Task: estimate the transition-state theory on PBEsol with r2SCAN+rVV10's prefactor result for a single O adatom on a bare wurtzite ZnO (10-10) slab (remark: the same calculation in r2SCAN+rVV10 missed its lab check on barriers; the search for paths was incomplete; a saddle lies slightly off the traced path; assumes that the spin changes freely along the path).
Answer: jump rate per path in the next-easiest direction after the easiest at 25 °C 0.42 s⁻¹, jump rate per path in the next-easiest direction after the easiest at 100 °C 270 s⁻¹, jump rate per path in the next-easiest direction after the easiest at 250 °C 450000 s⁻¹ and jump rate per path in the next-easiest direction after the easiest at 400 °C 2.8e+07 s⁻¹

Task: estimate the transition-state theory on RPBE with r2SCAN+rVV10's prefactor result for In_1 on clean NiAl(110) (remark: the same calculation in r2SCAN+rVV10 missed its lab check on barriers).
Answer: jump rate per path in the next-easiest direction after the easiest at 25 °C 3.5e+07 s⁻¹, jump rate per path in the next-easiest direction after the easiest at 100 °C 2.8e+08 s⁻¹, jump rate per path in the next-easiest direction after the easiest at 250 °C 3e+09 s⁻¹ and jump rate per path in the next-easiest direction after the easiest at 400 °C 1.1e+10 s⁻¹

Q: What does transition-state theory on r2SCAN+rVV10 give for an isolated N atom adsorbed on bare α-SiO₂(0001) terminated by Si–O–Si siloxane bridges (remark: this method missed its lab check on barriers; the search for paths was incomplete; the adatom is metastable, as it's lower once it enters or rearranges the surface; the prefactor is assumed, and may be tenfold off; only a scale, as the barrier is under 3 kT)?
A: The jump rate per path in the next-easiest direction after the easiest at 25 °C is 3.1e+12 s⁻¹, the jump rate per path in the next-easiest direction after the easiest at 100 °C is 4.4e+12 s⁻¹, the jump rate per path in the next-easiest direction after the easiest at 250 °C is 7.3e+12 s⁻¹ and the jump rate per path in the next-easiest direction after the easiest at 400 °C is 1e+13 s⁻¹.

Q: What does transition-state theory on PBEsol give for an isolated Ge adatom on H-terminated Si(100)-(2×1) (one H per dimer atom) (remark: the same calculation in r2SCAN+rVV10 missed its lab check on barriers; the prefactor is assumed, and may be tenfold off)?
A: The jump rate per path in the next-easiest direction after the easiest at 25 °C is 0.00014 s⁻¹, the jump rate per path in the next-easiest direction after the easiest at 100 °C is 0.39 s⁻¹, the jump rate per path in the next-easiest direction after the easiest at 250 °C is 3500 s⁻¹ and the jump rate per path in the next-easiest direction after the easiest at 400 °C is 590000 s⁻¹.

Q: What does transition-state theory on RPBE with r2SCAN+rVV10's prefactor give for a single In adatom on Mo(211) (remark: the same calculation in r2SCAN+rVV10 missed its lab check on barriers)?
A: The jump rate per path in the next-easiest direction after the easiest at 25 °C is 2e-05 s⁻¹, the jump rate per path in the next-easiest direction after the easiest at 100 °C is 0.062 s⁻¹, the jump rate per path in the next-easiest direction after the easiest at 250 °C is 600 s⁻¹ and the jump rate per path in the next-easiest direction after the easiest at 400 °C is 96000 s⁻¹.